Simulation summary

LiScTe2 [P-3m1, no. 164]
functional: r²SCAN
conduction-band effective mass: 0.58 m0

Mg2HgZnTe4 [P-4m2]
functional: r²SCAN
conduction-band effective mass: 0.14 m0

BiAs3S6 [P21/m, no. 11]
functional: r2SCAN+D3(BJ)
conduction-band effective mass: 0.45 m0

InGa2BAsP3 [Cm, no. 8]
functional: GGA-PBEsol
remark: doubtful: the gap is so narrow that the bands may be inverted
conduction-band effective mass: 0.17 m0

SrMg2F6 [P-31m, no. 162]
functional: r²SCAN
conduction-band effective mass: 0.54 m0

GaAl2BAs4 [Amm2, no. 38]
functional: r²SCAN
conduction-band effective mass: 0.18 m0

KFe2IO6 [R3, no. 146]
functional: HISS
remark: doubtful
conduction-band effective mass: 6.82 m0

CaMg5Bi4 [P-3m1, no. 164]
functional: r²SCAN
conduction-band effective mass: 0.25 m0

Na2LiAsSe4 [I-4]
functional: GGA-PBEsol
conduction-band effective mass: 1.03 m0

Rb5CuO2Te [P4/mmm, no. 123]
functional: GGA-PBEsol
conduction-band effective mass: 0.50 m0

Sr2AlVO6 [Fm-3m, no. 225]
functional: r²SCAN
remark: doubtful
conduction-band effective mass: 1.33 m0

Pd2SiGeS8 [P-1, no. 2]
functional: GGA-PBEsol
remark: doubtful
conduction-band effective mass: 0.45 m0

KICl [Cm, no. 8]
functional: HISS
conduction-band effective mass: 1.09 m0

TiSiC2 [P-4m2]
functional: BEEF-vdW
conduction-band effective mass: 0.54 m0

Ca2CuO2Cl [R-3m, no. 166]
functional: r²SCAN
remark: doubtful
conduction-band effective mass: 1.13 m0

CsRbBr2F2 [I4mm]
functional: GGA-PBEsol
conduction-band effective mass: 1.13 m0

MgBe2HgTe4 [P-42m, no. 111]
functional: r2SCAN+D3(BJ)
remark: doubtful
conduction-band effective mass: 0.15 m0

B4NAs2Bi [I-4, no. 82]
functional: HSE
conduction-band effective mass: 0.31 m0

Mg2Zn3S3Te2 [R3m]
functional: GGA-PBEsol
conduction-band effective mass: 0.18 m0

LiY2RuO6 [P21/c, no. 14]
functional: SOGGA
remark: not the ground state; doubtful: the gap is so narrow that the bands may be inverted
conduction-band effective mass: 1.67 m0

LuH2Br [R-3m]
functional: optPBE-vdW
remark: doubtful
conduction-band effective mass: 0.65 m0

Ac2AlInTe4 [Pm, no. 6]
functional: GGA-PBEsol
conduction-band effective mass: 0.30 m0

In2PbI6 [R3, no. 146]
functional: HSE
conduction-band effective mass: 0.82 m0

Ba2Ag2Cd2S5 [C2/m, no. 12]
functional: HISS
conduction-band effective mass: 0.26 m0

Mg4Cd3O7 [I4/mmm, no. 139]
functional: OFR2
conduction-band effective mass: 0.31 m0

CsInCdBr6 [P312, no. 149]
functional: GGA-PBEsol
conduction-band effective mass: 0.55 m0

Zn2InPN4 [I-4, no. 82]
functional: AM05
conduction-band effective mass: 0.24 m0

BeZn3S2TeSe [Amm2, no. 38]
functional: GGA-PBEsol
conduction-band effective mass: 0.18 m0

MgInAlTe4 [I-4, no. 82]
functional: r2SCAN+SOC
conduction-band effective mass: 0.45 m0

KLi2As [R3m, no. 160]
functional: MS0
conduction-band effective mass: 0.25 m0

BaSiCl6 [Fm-3m, no. 225]
functional: r²SCAN
conduction-band effective mass: 0.59 m0

CaCdAsH [P63mc, no. 186]
functional: GGA-PBEsol
conduction-band effective mass: 0.46 m0